HSE06 ΔSCF gives an N atom (bonded to 3 Si at 1.74 to 1.87 Å; 3.5 Å from the defect's centre; 3.7 Å into the amorphous Si3N4 from the interface at the Ga face (0001) of GaN) at an N vacancy (charge -1; 5.3 Å into the amorphous Si3N4 from the interface at the N face (000-1) of GaN) in a stack of Si3N4 on the polar faces of GaN (remark: atoms' shifts narrowly missed their lab check; one small model of the interface; includes this model's interface dipole) a N 1s binding energy minus its average over interior sites of the GaN without the defect of -0.47 eV.

PBEsol ΔSCF on r2SCAN geometries gives a defect pair of B on the N site and substitutional Be on the B site (BN–BeB) in h-boron nitride (at the measured lattice, charge +3, atom: N with 4 B at 1.54 to 1.58 Å, 1.5 Å from the defect) (remark: such values missed their lab check) a N 1s BE shift vs. pristine crystal of 4.30 eV.

PBEsol ΔSCF on r2SCAN+rVV10 geometries gives an N atom (in C9H17N2Zr; bonded to 2 C and Zr; one of 2 alike) of the adsorbed product of the step O-H* + ZrCp(NMe2)3 → O-Zr(C5H5)(NMe2)2* + HNMe2 on hydroxylated α-Al2O3(0001) (5.1 terminal OH/nm², 5.1 bridging OH/nm²) (at a coverage of 0.73/nm²) (remark: not checked against measurements; the product may have lower forms) a shift in N 1s binding energy from N bonded to 2 C and Zr in gas-phase ZrCp(NMe2)3 (mean over 3 atoms) of 1.02 eV.

PBEsol ΔSCF on r2SCAN+rVV10 geometries predicts that an N atom (in NH2; bonded to 2 H, and to 2 Pd of the surface; one of 2 alike) of the adsorbed product of the step N2H4 → NH2* + NH2* (N2H4 dissociates at its N-N bond) on Pd(111) (clean surface) (at a coverage of 0.95/nm²) (remark: not checked against measurements; the product may have lower forms) has a N 1s CLS (reference: N bonded to 2 H and N in N2H4 gas, adsorbate-free surface WF added) of -2.68 eV.

PBEsol ΔSCF on r2SCAN geometries predicts that a defect pair of substitutional Ga on the Al site and a N vacancy (GaAl–VN) in aluminium nitride (charge +3, atom: N with 1 Ga at 1.86 Å and 3 Al at 1.89 to 1.93 Å, 1.9 Å from the defect) (remark: such values missed their lab check) has a N 1s BE shift vs. pristine crystal of 1.69 eV.

PBEsol ΔSCF on r2SCAN+rVV10 geometries predicts that an N atom (in C2H6N; bonded to 2 C, and to Hf of the surface) of the adsorbed product of the step SiH(NMe2)3 → SiH(NMe2)2* + NMe2* on pristine (-111) facet of m-HfO2 (at a coverage of 0.76/nm²) (remark: not checked against measurements; the product may have lower forms) has a N 1s CLS (ref.: N bonded to 2 C and Si in SiH(NMe2)3 gas) of -1.52 eV.

HSE06 ΔSCF on r2SCAN geometries gives N on O's site next to interstitial H in HfSiO4 [I41/amd] (charge +2, atom: N with 1 H at 1.03 Å, 1 O at 1.51 Å, 1 Si at 1.83 Å and 1 Hf at 2.20 Å, part of the defect) (remark: such values missed their lab check) a ΔE_B(N 1s) relative to N_O (q = -1) of 6.82 eV.

r2SCAN ΔSCF on HSE06 geometries gives an N atom (bonded to 3 Ga at 1.85 to 1.86 Å; 0.0 Å from the defect's centre; 1.1 Å into the GaN from the interface at the N face (000-1) of GaN) at an N dangling bond (backed by three Ga) (charge -1; 1.1 Å into the GaN from the interface at the N face (000-1) of GaN) in a stack of (0001) GaN capped with HfO2 (remark: atoms' shifts narrowly missed their lab check; one small model of the interface) a N 1s binding energy minus its average over interior sites of the GaN without the defect of -1.72 eV.

r2SCAN ΔSCF on HSE06 geometries predicts that an N atom (bonded to 4 Ga at 1.95 to 2.08 Å; 3.0 Å from the defect's centre; 6.2 Å into the GaN from the interface at the N face (000-1) of GaN) at an N vacancy (charge -1; 6.2 Å into the GaN from the interface at the N face (000-1) of GaN) in a stack of epitaxial Al0.25Ga0.75N on GaN(0001) with no misfit strain relaxation (remark: atoms' shifts narrowly missed their lab check; one small model of the interface; the alloy is an ordered stand-in) has a N 1s binding energy minus its average over interior sites of the GaN without the defect of -0.41 eV.

r2SCAN ΔSCF on r2SCAN+rVV10 geometries predicts that an N atom (bonded to 2 C and Zr; one of 2 alike) of intact adsorbed Zr(NEtMe)4 on bare NiSi(010), in the setting Pnma, whose b is the shortest axis (coverage 0.44 per nm²) (remark: not checked against measurements; the thin slab distorts; the surface is metastable, as it has a lower form; partly dissociated, with a bond stretched by over 18%) has a core-level N 1s binding-energy shift (relative to N bonded to 2 C and Zr in gaseous Zr(NEtMe)4, after adding the adsorbate-free surface's work function) of 0.02 eV, an initial-state part of the N 1s shift (relative to N bonded to 2 C and Zr in gaseous Zr(NEtMe)4, after adding the adsorbate-free surface's work function) of 1.82 eV and a final-state (screening) part of the N 1s shift (relative to N bonded to 2 C and Zr in gaseous Zr(NEtMe)4, after adding the adsorbate-free surface's work function) of -1.80 eV.

r2SCAN ΔSCF on r2SCAN+rVV10 geometries predicts that an N atom (in C2H6N; bonded to 2 C, and to 2 Rh of the surface) of the adsorbed product of the step SiMe3(NMe2) → SiMe3* + NMe2* on Rh(111) (clean surface) (at a coverage of 1.01/nm²) (remark: not checked against measurements; the product may have lower forms) has a core-level N 1s binding-energy shift (relative to N bonded to 2 C and Si in gaseous SiMe3(NMe2), after adding the adsorbate-free surface's work function) of -0.21 eV, an initial-state N 1s CLS (ref.: N bonded to 2 C and Si in gas-phase DMATMS, work function Φ of the adsorbate-free surface added) of 3.31 eV and a final-state term of ΔE_B(N 1s) relative to N bonded to 2 C and Si in gaseous (CH3)3SiN(CH3)2 (adsorbate-free work function φ added to the surface E_B) of -3.52 eV.

HSE06 ΔSCF on r2SCAN+rVV10 geometries predicts that an N atom (in C4H12NSi; bonded to 2 C and Si, and to Si of the surface) of reacted SiH2(NEt2)2 (split into C4H12NSi (on Si) and C4H10N (on Si)) on Si(100)-p(2×2) (clean, buckled dimers) (at a coverage of 0.42/nm²) (remark: not checked against measurements; other products may be lower) has a ΔBE(N 1s) relative to N bonded to 2 C and Si in vapor-phase SiH2(NEt2)2 of 1.64 eV.

r2SCAN ΔSCF on HSE06 geometries predicts that an N atom (bonded to 3 Si at 1.73 to 1.77 Å; 2.8 Å from the defect's centre; 0.3 Å into the amorphous SiO2 from the interface) at a regular Si-Si bond with added S (charge 0; 0.9 Å into the Si from the interface) in a stack of nitrided SiO2 on Si(001) (remark: atoms' shifts narrowly missed their lab check; one small model of the interface) has a defect-induced shift in the N 1s binding energy of the same atom of -0.12 eV.

PBEsol ΔSCF on r2SCAN+rVV10 geometries gives an N atom (in a molecule with no bond to the surface; bonded to 2 H and C; accepting an H bond from O) of intact adsorbed BuNH2 on silylated SiO2 (α-cristobalite, (101) face) with 2.4 –OSi(CH₃)₃ and 2.4 residual OH per nm² (at a coverage of 0.61/nm²) (remark: not checked against measurements; one of several forms of this termination) a core-level N 1s binding-energy shift (relative to N bonded to 2 H and C in gaseous BuNH2) of -0.68 eV.

r2SCAN ΔSCF on r2SCAN+rVV10 geometries gives an N atom (in C6H14N; bonded to 2 C, and to 2 Mo of the surface) of the adsorbed product of the step SiH3(NiPr2) → SiH3* + NiPr2* on (110) surface of molybdenum with a 2×1 superstructure of oxygen in threefold hollows at half-monolayer coverage (at a coverage of 0.89/nm²) (remark: not checked against measurements; the product may have lower forms) a vacuum-referenced N 1s BE shift (adsorbate-free substrate's work function added) from the gas-phase SiH3(NiPr2) value for N with bonds to 2 C and Si of -0.82 eV, an initial-state part of the N 1s shift (relative to N bonded to 2 C and Si in gaseous SiH3(NiPr2), after adding the adsorbate-free surface's work function) of 2.14 eV and a final-state (screening) part of the N 1s shift (relative to N bonded to 2 C and Si in gaseous SiH3(NiPr2), after adding the adsorbate-free surface's work function) of -2.96 eV.

PBEsol ΔSCF on r2SCAN+rVV10 geometries gives an N atom (bonded to N, and to Co of the surface) of intact adsorbed N2 on Co(0001) (clean surface) (at a coverage of 1.19/nm²) (remark: not checked against measurements) a N 1s XPS BE shift (ref. N bonded to N in N2 gas, adsorbate-free surface WF added) of -4.54 eV.

HSE06 ΔSCF on r2SCAN geometries gives a defect pair of substitutional In on the Ga site and interstitial H (In_Ga–H_i) in gallium mononitride (charge +1, atom: N with 1 H at 1.03 Å, 3 Ga at 2.04 to 2.05 Å and 1 In at 2.23 Å, 1.0 Å from the defect) (remark: such values missed their lab check) a N 1s BE shift vs. pristine crystal of 1.55 eV.

r2SCAN ΔSCF on r2SCAN+rVV10 geometries predicts that an N atom (in C9H24HfN3; bonded to 2 C and Hf; one of 2 alike) of the adsorbed product of the step O-H* + Hf(NEtMe)4 → O-Hf(NEtMe)3* + HNEtMe on hydroxylated m-ZrO2(-111) with 2.3 terminal OH, 2.3 bridging OH and 2.3 H2O per nm² (at a coverage of 0.75/nm²) (remark: not checked against measurements; the product may have lower forms) has an E_B(N 1s) − E_B(N 1s of N bonded to 2 C and one Hf in gaseous TEMAH) of -0.75 eV, an initial-state N 1s binding energy shift with respect to N bound to 2 C and Hf in gaseous TEMAH of 0.09 eV and a screening contribution to the N 1s binding energy shift with respect to N bound to 2 C and Hf in gaseous TEMAH of -0.84 eV.

r2SCAN ΔSCF on r2SCAN+rVV10 geometries gives an N atom (in C9H17N2Zr; bonded to 2 C and Zr, and to Zn of the surface; one of 2 alike) of reacted ZrCp(NMe2)3 (split into C9H17N2Zr (on O and Zn) and C2H6N (on Ga)) on bare amorphous InGaZnO4 substrate (at a coverage of 0.86/nm²) (remark: not checked against measurements; one small patch, and a learned potential made the glass; other products may be lower) a shift in N 1s binding energy from N bonded to 2 C and Zr in gas-phase ZrCp(NMe2)3 (mean over 3 atoms) of 1.83 eV, an initial-state part of the N 1s shift (relative to N bonded to 2 C and Zr in gaseous ZrCp(NMe2)3, a mean over 3 such atoms) of 2.84 eV and a final-state (screening) part of the N 1s shift (relative to N bonded to 2 C and Zr in gaseous ZrCp(NMe2)3, a mean over 3 such atoms) of -1.01 eV.

HSE06 ΔSCF on r2SCAN geometries gives a defect pair of substitutional Ge on the La site and substitutional N on the O site (GeLa–NO) in hexagonal lanthanum(III) oxide (charge 0, on the O site with 4 La at 2.37 to 2.45 Å, atom: N with 1 Ge at 1.80 Å and 3 La at 2.49 to 2.67 Å, part of the defect) (remark: such values missed their lab check) a ΔE_B(N 1s) relative to N_O (q = -1) of 1.25 eV.